Computed values

DD-PBE0 on HSE06 geometries predicts that an arsenic-for-nitrogen substitution in Al1 N1 (charge q = +2, electron spin 1, symmetry ≈ Cs) has a N↑ − N↓ summed over all Al atoms of 0.26 electrons, a N↑ − N↓ summed over all As atoms of 0.97 electrons and a N↑ − N↓ summed over all N atoms of 0.77 electrons.